formula  symmetry  system  functional  remark  result
Pr3AlN  Pm-3m  -  DFT (r2SCAN)  -  V/N 25.7 A^3/atom
Sr3BiN  Pm-3m  (110) surface  DFT (r2SCAN)  may be polar  E_surf 1.27 J m-2
Al2MgGeN4 (110) surface  I-42m  -  G₀W₀@r²SCAN, with the vacuum from r²SCAN  from the mean of two faces 0.8 eV apart  G₀W₀ ionisation potential (IP) 7.37 eV; depth of the G0W0 quasiparticle conduction band edge below the vacuum level 1.99 eV
andalusite-type Al2GeO5  -  F_i  DFT (r2SCAN)  -  relaxation volume of one F interstitial -0.3 Å³; change in the cell's net magnetic moment due to a single fluorine interstitial 1 μ_B
La4O4S3  Amm2  -  r²SCAN+rVV10  -  net magnetic moment μ 0.00 μB per atom
CrSrTeO6  P312  -  DFT (r2SCAN)  -  E_f -2.06 eV per atom
Cs2SiF6  Fm-3m  -  r²SCAN+rVV10  or more  hole DOS mass 50.00 m₀; smallest principal effective mass of holes 50.00 m₀; effective hole mass m_h* along the direction of largest mass 50 m₀
RuSi15C16  Cm  -  DFT (r2SCAN)  -  shear modulus μ 184 GPa; Young modulus 433 GPa
Fe-Pt compound Fe8Pt  I4/mmm  (310) facet  DFT (r2SCAN)  -  work function Φ 4.08 eV
titanium aluminum carbide (Ti3AlC4)  Pm-3m  Ni_i  DFT (r2SCAN)  with the framework broken  E_b of one added Ni atom -2.01 eV
In4HgTe2Se  Cm  -  hybrid DFT (HSE06)  -  theoretical lowest direct bandgap 1.00 eV; theoretical E_gap with SO coupling 0.80 eV
yttrium tungsten oxide (Y2W2O7)  Cm  -  r²SCAN+rVV10  -  theoretical VBM–CBM gap 0.17 eV
lithium neodymium sulfide (LiNdS2)  P21/c  -  r²SCAN+rVV10  -  E_f -2.08 eV per atom
CdZn2O3  Cmc21  -  r²SCAN+rVV10  -  theoretical VBM–CBM gap 0.63 eV
KSnC2O4F  P21/c  -  r²SCAN+rVV10  -  shear modulus μ 12 GPa; Young modulus 30 GPa
Na-Pt-Cu compound NaPtCu  Imma  -  r²SCAN+rVV10  -  incompressibility 107 GPa